Simulation summary

Compound	Symmetry	System	Theory	Remark	Result
SnCl<sub>3</sub>	C2/m, No. 12	at p = 8 GPa	rVV10	doubtful: the cells may differ in a second way, such as a distortion that only some of them made, so their differences needn't come from the stated change	calculated band gap 1.25 eV
Y4InGa3Se2	Pm	-	r²SCAN	-	density 5.976 g/cm³; mean distance to the nearest neighbour 2.763 Å; lattice constant a 7.269 Å; lattice constant b 4.186 Å; lattice constant c 8.024 Å; β of the conventional cell 107.6 °
Zr3S4Te2	P-3m1	-	DFT-LDA	-	volume 23.4 Å³ per atom
Hg3ZnSeTe3	Pmm2	+0.8% biaxial strain in the (001) plane	HISS	-	calculated smallest direct gap 0.661 eV; energy relative to the unstrained cell 0.720 meV/atom; mean in-plane stress, positive in tension 0.489 GPa
MoCo<sub>4</sub>Al<sub>3</sub>	P4/mmm, No. 123	-	r²SCAN	-	density 7.110 g/cm³; mean distance to the nearest neighbour 2.497 Å; lattice constant a 4.098 Å; lattice constant c 5.737 Å; mean distance from the Co site to its 8 nearest neighbours 2.501 Å
Lu<sub>2</sub>S<sub>2</sub>Te	Immm, No. 71	-	GGA-PBEsol	-	volume 27.2 Å³ per atom
Tl<sub>2</sub>PdCl<sub>3</sub>Br	Amm2, No. 38	-0.8% uniaxial deformation along [001]	DSH+SOC	-	calculated smallest direct gap 3.881 eV
Mg2PbSe4	I-42m	-	r2SCAN+SOC	-	volume 29.4 Å³ per atom
AcAgOSe	P4/nmm	-	r²SCAN	-	lowest optical phonon at the zone centre (negative if imaginary) 41.34 cm⁻¹
Ba<sub>2</sub>MgInZn<sub>2</sub>Ga<sub>4</sub>	C222, No. 21	(001) plane strained biaxially by -1.5%, remaining dimensions unchanged	CHGNet 0.3.0 (machine-learned potential)	-	energy relative to the unstrained cell 3.000 meV/atom; mean in-plane stress, positive in tension -1.322 GPa
LuCu4In	F-43m	+3.6% biaxial strain in the (001) plane, other dimensions held	r²SCAN	-	density of states within about 0.2 eV of the Fermi level 0.116 states/eV per atom; energy relative to the unstrained cell 30.14 meV/atom; mean in-plane stress, positive in tension 8.177 GPa
Fe<sub>2</sub>CoNi<sub>5</sub>	P2/m, No. 10	-	EAM (force field)	-	shear modulus (Hill average) 66.84 GPa; Young's modulus (Hill average) 176.0 GPa; highest zone-centre vibration of the computed cell 311.5 cm⁻¹; energy of mixing from Co3Ni5 and Fe3Ni5 in the P2/m structure -0.523 meV/atom; Poisson's ratio (Hill average) 0.317; longitudinal speed of sound in a polycrystal 5.360 km/s
cobalt iridium fluoride CoIrF6	R-3	at 3 GPa	SCAN+rVV10	-	net moment 0.50 μB per atom
MgPtPd<sub>2</sub>	P4/mmm, No. 123	-	GGA-PBEsol	-	lowest optical phonon at the zone centre (negative if imaginary) 129.4 cm⁻¹; resistivity from phonons at 300 K (in the basal plane) 12.94 μΩ cm; resistivity from phonons at 300 K (along c) 10.09 μΩ cm; electron-phonon coupling constant λ 0.378; electrons' mean free path at 300 K 7.746 nm
K<sub>3</sub>InBr<sub>4</sub>	I4/mmm, No. 139	-	GGA-PBEsol	without LO-TO splitting	top optical phonon 122 cm⁻¹
InAl<sub>2</sub>NAs<sub>2</sub>	Imm2, No. 44	-	r²SCAN	-	volume 19.7 Å³ per atom
Ta3NbNi2	Amm2	-	HSE	-	density of states within about 0.4 eV of the Fermi level 0.671 states/eV per atom; highest zone-centre vibration of the computed cell 241.1 cm⁻¹; energy of mixing from Ta2Ni and Nb2Ni in the Fmmm structure -0.449 meV/atom
Sc<sub>3</sub>In<sub>3</sub>Sn<sub>2</sub>GeAl<sub>3</sub>	P-1, No. 2	-	PET-OMat-S (machine-learned potential)	-	bulk modulus 68 GPa
VMoSi<sub>2</sub>	Pmm2, No. 25	same cell size and shape as TiMoSi<sub>2</sub>	GGA-PBEsol	-	density of states within about 0.2 eV of the Fermi level 0.764 states/eV per atom; mean Fermi velocity 4.111 10⁵ m/s; Drude plasma energy (mean over directions) 5.394 eV; resistivity times mean free path, ρλ (mean over directions) 8.529 10⁻¹⁶ Ω m²
SnCdHgZnS<sub>4</sub>	Pm, No. 6	-	evGW@r2SCAN	-	calculated smallest direct gap 2.966 eV
BeHgZnSe<sub>3</sub>	Imm2, No. 44	-	PET-OMat-S (machine-learned potential)	without LO-TO splitting	top optical phonon 471 cm⁻¹
Cd4S2SeTe	R3m	-0.75% uniaxial strain along [1-100]	Stillinger-Weber (force field)	-	lowest optical phonon at the zone centre (negative if imaginary) 47.15 cm⁻¹
MgCd2ZnTe4	Pmm2	-	HSE12	-	mean electron mass 0.13 electron masses
Ba<sub>2</sub>Sc<sub>2</sub>Si<sub>2</sub>O	I4/mmm, No. 139	-	r2SCAN-L	-	calculated band gap 0.00 eV